First-principles data

DD-r2SCAN predicts that the V_Ga-As_N associate in wurtzite GaN (P63mc) (total magnetization (μB): 1 for q = 0, 0 for q = -1) (remark: the same atoms are lower as another defect; it has rearranged away from the named sites; the carrier changes its orbital on the way; one vibration describes it poorly; one charge is never the lowest (negative U); from an extrapolated curve; such barriers missed their lab check, and real ones can be far lower) has a classical thermal barrier for electron capture from the 1D configuration-coordinate model, starting charge state 0 of 1.01 eV.
r²SCAN gives the V_In-Li_Zn associate in InGaZnO4 (P2/m) (cations ordered, In site, first shell of 6 O with mean distance 2.19 Å, m_tot = 2 μB at q = -2 and 1 μB at q = -3) (remark: one charge is never the lowest (negative U); the pair isn't bound at some charges; from an extrapolated curve; such barriers missed their lab check, and real ones can be far lower) a classical thermal barrier for electron capture from the 1D configuration-coordinate model, starting charge state -2 of 0.16 eV, an activation barrier for capture of an electron at charge -2, Marcus model of 0.31 eV, a classical hole-capture energy barrier from the crossing of the configuration-coordinate curves, initial charge -3 of 0.06 eV and a non-radiative hole-capture barrier by Marcus theory, starting from charge state -3 of 0.02 eV.
DD-r2SCAN predicts that C_O in monoclinic HfO2 (at the O site with 3 Hf neighbors (average distance 2.08 Å), spin moment 0 μB in the +4 charge state and 1 μB in the +3 charge state, with the +3 charge state in a metastable structure) (remark: it has rearranged away from the named sites; the host also self-traps holes; such barriers missed their lab check, and real ones can be far lower) has a classical hole-capture energy barrier from the crossing of the configuration-coordinate curves, initial charge +3 of 0.47 eV and a non-radiative hole-capture barrier by Marcus theory, starting from charge state +3 of 0.62 eV.
HSE gives Cu_Si in quartz (SiO2) (P3221) (total magnetization (μB): 4 for q = +1, 3 for q = 0) (remark: the same atoms are lower as another defect; the carrier changes its orbital on the way; a real capture probably passes through an excited state; from an extrapolated curve; such barriers missed their lab check, and real ones can be far lower) a classical hole-capture energy barrier from the crossing of the configuration-coordinate curves, initial charge 0 of 0.06 eV.
HSE predicts that Ir_Si in β-Si3N4 (spin state with total moment 1 μB for defect charge -2 and 0 μB for defect charge -3, metastable form of the defect at charge -2) (remark: the spin is unsure; one vibration describes it poorly; such barriers missed their lab check, and real ones can be far lower) has a classical thermal barrier for electron capture from the 1D configuration-coordinate model, starting charge state -2 of 0.20 eV, an activation barrier for capture of an electron at charge -2, Marcus model of 0.02 eV and a non-radiative hole-capture barrier by Marcus theory, starting from charge state -3 of 1.74 eV.
HISS gives Ag_i in 4H-SiC (spin state with total moment 1 μB for defect charge 0 and 0 μB for defect charge -1, metastable form of the defect at charge -1) (remark: one charge is never the lowest (negative U); such barriers missed their lab check, and real ones can be far lower) a classical thermal barrier for electron capture from the 1D configuration-coordinate model, starting charge state 0 of 0.03 eV and an activation barrier for capture of an electron at charge 0, Marcus model of 0.02 eV.
DD-r2SCAN gives Ge_i in c-Si (spin state with total moment 1 μB for defect charge +1 and 0 μB for defect charge 0, metastable form of the defect at charge +1) (remark: one charge is never the lowest (negative U); one vibration describes it poorly; from an extrapolated curve; such barriers missed their lab check, and real ones can be far lower) a classical thermal barrier for electron capture from the 1D configuration-coordinate model, starting charge state +1 of 0.46 eV and a classical hole-capture energy barrier from the crossing of the configuration-coordinate curves, initial charge 0 of 0.01 eV.
DD-r2SCAN predicts that Te on O's site in monoclinic ZrO2 (P21/c) (on the O site with 3 Zr neighbours at a mean 2.09 Å, net spin 0 μB at charge +2 and 1 μB at charge +1, in a metastable form at charge +1) (remark: it has rearranged away from the named sites; one charge is never the lowest (negative U); the host also self-traps holes; such barriers missed their lab check, and real ones can be far lower) has a classical hole-capture energy barrier from the crossing of the configuration-coordinate curves, initial charge +1 of 1.10 eV and a non-radiative hole-capture barrier by Marcus theory, starting from charge state +1 of 0.64 eV.